Simulation summary

In3SnBi (P2_1/m)
functional: SevenNet-l3i5 (machine-learned potential)
remark: without LO-TO splitting
maximum zone-center phonon frequency (no LO-TO splitting): 106 1/cm

HfAgZn (I4mm)
functional: GGA-PBEsol
remark: without LO-TO splitting
maximum zone-center phonon frequency (no LO-TO splitting): 180 1/cm

Au6Ag2Ge (Cmmm)
functional: PET-OMat-S (machine-learned potential)
remark: without LO-TO splitting
maximum zone-center phonon frequency (no LO-TO splitting): 149 1/cm

Sr4SnP (P4/mmm)
functional: GGA-PBEsol
remark: without LO-TO splitting
maximum zone-center phonon frequency (no LO-TO splitting): 186 1/cm

Cr3Co (Cmcm)
functional: PET-OMat-S (machine-learned potential)
remark: without LO-TO splitting
maximum zone-center phonon frequency (no LO-TO splitting): 316 1/cm

BaLaZn2Si2 (P-3m1)
functional: MACE-MPA-0 (machine-learned potential)
remark: without LO-TO splitting
maximum zone-center phonon frequency (no LO-TO splitting): 257 1/cm

Au3Cu2 (I4/mmm)
functional: MACE-MPA-0 (machine-learned potential)
remark: without LO-TO splitting
maximum zone-center phonon frequency (no LO-TO splitting): 181 1/cm

Ir2CoGe4 (C2/m)
functional: GGA-PBEsol
remark: without LO-TO splitting
maximum zone-center phonon frequency (no LO-TO splitting): 295 1/cm

Sc3IrGa5 (P-62m)
functional: PET-MAD-S 1.6 (machine-learned potential)
remark: without LO-TO splitting
maximum zone-center phonon frequency (no LO-TO splitting): 233 1/cm

Ba4TeI4 (C2/m)
functional: r²SCAN
remark: without LO-TO splitting
maximum zone-center phonon frequency (no LO-TO splitting): 126 1/cm

SbTeSe (C2/m)
functional: PET-OMAD-S (machine-learned potential)
remark: without LO-TO splitting
maximum zone-center phonon frequency (no LO-TO splitting): 205 1/cm

Cu2SiO3 (Cmc2_1)
functional: SevenNet-0 (machine-learned potential)
remark: without LO-TO splitting
maximum zone-center phonon frequency (no LO-TO splitting): 1042 1/cm